| Compound | Case | Functional | Remark | E_ads per NH3 on the clean slab (negative if exothermic) [eV] |
|---|---|---|---|---|
| free-standing (001) slab of tetragonal (P42/nmc) ZrO2 with 6 cation layers | indexing cell 3.6 Å × 3.6 Å × 5.2 Å, NH3 uptake of 2 per 26 Å² per side | HSE06 on r²SCAN+rVV10 geometries | not checked against measurements; the bare film is only metastable; it may have no barrier to the lower form; only metastable | -0.646 |